| Crystal | System | Functional | Remark | Electric quadrupole coupling constant C_Q of the O-17 nucleus [MHz] | Electric-field-gradient (EFG) asymmetry η |
|---|---|---|---|---|---|
| a-InGaZnO4 at a low density of 5.53 g/cm³ | O atom (bonded to 1 In and 2 Ga; 3.60 Å from the defect) at interstitial H (charge -1; as a hydroxyl; nearest metals Ga at 2.4 Å, Zn at 2.5 Å, Zn at 2.5 Å, Zn at 2.9 Å and Ga at 3.1 Å) | DFT (r2SCAN) | such values missed their lab check; a learned potential made the glass; it may ionize in a larger cell; metals trap two of the electrons, and in HSE06 such forms are almost never as stable as charge +1; includes a lasting rearrangement of the glass | 5.06 | 0.23 |